Computed values

r2SCAN predicts that an O atom (bonded to 1 In, 1 Ga and 1 Zn; 3.20 Å from the defect) at an O vacancy (charge +2; the missing O was bonded to 1 In, 1 Ga and 1 Zn; nearest metals In at 2.5 Å, Zn at 2.7 Å, Ga at 2.8 Å, Zn at 3.0 Å and In at 3.1 Å) in InGaZnO₄ in a low-density amorphous state at 5.24 g/cm³ (remark: not checked against measurements; a learned potential made the glass; without the cell's charged background, about 0.2 eV higher per unit of positive charge; with the core hole its sign may differ) has an initial-state O 1s binding-energy shift (relative to its element's mean in the defect-free film) of 0.42 eV and an initial-state O 1s binding-energy shift (relative to the same atom without the defect) of 0.12 eV.